Calculated properties

formula  space group  functional  calculated least direct gap [eV]  calculated band gap with spin-orbit coupling [eV]  calculated least direct gap with spin-orbit coupling [eV]
Sr₂OsO₆  P2₁/c, no. 14  HSE06  2.41  2.29  2.32
CaPb₄Te₅  I4/mmm, no. 139  HSE06  1.44  0.46  0.46